First-principles data

r2SCAN+rVV10 run on Sn2GeSSe5, nanosheet finished: calculated maximum bandgap in the neighbourhood of the Fermi energy = 0.803 eV, calculated E_LUMO − E_HOMO = 0.803 eV
r2SCAN meta-GGA run on Y3C2I (P-3m1, trigonal) finished: calculated maximum bandgap in the neighbourhood of the Fermi energy = 0.641 eV, calculated E_LUMO − E_HOMO = 0.641 eV